DFT results

* C-type Y2O3, point defect Si_{Y}, charge state -1, at the Y site coordinated by 6 O at 2.25–2.33 Å: DFT-r2SCAN average partial charge from Bader analysis of 2 yttrium atoms 3.6 Å away from the defect center 2.20 e, QTAIM charge of a single O atom 3.8 Å away from the defect centre -1.46 e, QTAIM charge of a single O atom 4.0 Å away from the defect centre -1.46 e, average partial charge from Bader analysis of 2 yttrium atoms 4.1 Å away from the defect center 2.20 e